Computed values

Crystal & Space group & Case & Functional & Remark & Result \\
\hline
rhombohedral SrFeF₆ & R-3 & - & r2SCAN+rVV10 & - & net spin moment 0.50 μB/atom \\
orthorhombic In₃AlSbAs₃ & Amm2 & - & DFT-LDA & without LO-TO splitting & top zone-centre optical mode 339 1/cm \\
trigonal V₂TaNbN₄ & P3m1 & - & SevenNet-l3i5 (machine-learned potential) & - & bulk modulus B0 206 GPa \\
BaPtAu4 & Cmmm & at 1 GPa & SCAN+rVV10 & - & volume per atom 20.5 Å³ per atom \\
orthorhombic Cd₃Zn₂Se₄Te & Imm2 & - & GGA-PBEsol & doubtful: the gap is so narrow that the bands may be inverted & directional harmonic mean hole mass ⟨1/mh*⟩⁻¹ 0.488 mₑ \\
trigonal Al₂NP & P3m1 & (0001) plane strained biaxially by -0.5% & vdW-DF2 & - & volume per atom 15.8 Å³ per atom \\
WN & Pm-3m & - & DFT-LDA & - & density of electronic states g(E) within roughly 0.2 eV on either side of the Fermi level 0.295 states/eV per atom \\
tetragonal Ga₂Te₅ & I4/m & - & r²SCAN & - & volume per atom 32.8 Å³ per atom \\
rhombohedral Ta₆C₃N & R3 & - & GGA-PBEsol & without LO-TO splitting & top zone-centre optical mode 712 1/cm \\
half-Heusler DyPtSb & - & - & r²SCAN & - & volume per atom 23.9 Å³ per atom \\
Pt2CuZn5 & I4/mmm & - & DFT-LDA & - & enthalpy of formation -0.35 eV atom⁻¹ \\
orthorhombic ZrNb₂ & Cmcm & - & r²SCAN & - & density of electronic states g(E) within roughly 0.2 eV on either side of the Fermi level 1.321 states/eV per atom \\